- Cs4K2BiAs (P-6m2): r2SCAN+rVV10 electrons per atom (filled shells, Bi 6p) 4.7, band centre from the valence band top (filled shells, Bi 6p) -0.42 eV, electrons per atom (filled shells, As 4s) 1.8, band centre from the valence band top (filled shells, As 4s) -8.36 eV, electrons per atom (filled shells, As 4p) 4.7, band centre from the valence band top (filled shells, As 4p) -0.35 eV
- CuAsF5 (C2/c): r2SCAN+U+rVV10 electrons per atom (filled shells, F 2p) 5.6, band centre from the valence band top (filled shells, F 2p) -3.32 eV
- LaNi2GeP (P4/nmm): r2SCAN electrons per atom (filled shells, La 5d) 2.4, electrons per atom (filled shells, La 4f) 0.2, band centre from the Fermi level (filled shells, La 4f) -2.03 eV, electrons per atom (filled shells, Ni 3d) 8.9, band centre from the Fermi level (filled shells, Ni 3d) -2.06 eV, electrons per atom (filled shells, Ge 4s) 1.4
- SrCa3Br8 (R-3m): r2SCAN+rVV10 electrons per atom (filled shells, Br 4p) 5.7, band centre from the valence band top (filled shells, Br 4p) -1.29 eV
- NaLi3Pa2S6 (C2/m): r2SCAN electrons per atom (filled shells, Pa 6d) 2.6, electrons per atom (filled shells, Pa 5f) 1.7, band centre from the Fermi level (filled shells, Pa 5f) -1.95 eV, electrons per atom (filled shells, S 3p) 4.7, band centre from the Fermi level (filled shells, S 3p) -3.73 eV
- Hf3Co8Ga (R3m): r2SCAN electrons per atom (filled shells, Ga 4p) 2.6, band centre from the Fermi level (filled shells, Ga 4p) -3.84 eV
- RbK4At5 (Immm): r2SCAN+rVV10 electrons per atom (filled shells, Rb 4p) 6.0, band centre from the valence band top (filled shells, Rb 4p) -9.80 eV, electrons per atom (filled shells, K 3p) 6.0, band centre from the valence band top (filled shells, K 3p) -12.67 eV, electrons per atom (filled shells, At 6p) 5.7, band centre from the valence band top (filled shells, At 6p) -0.61 eV
- La3AlO6 (Cmc2_1): r2SCAN electrons per atom (filled shells, O 2p) 4.9, band centre from the valence band top (filled shells, O 2p) -1.36 eV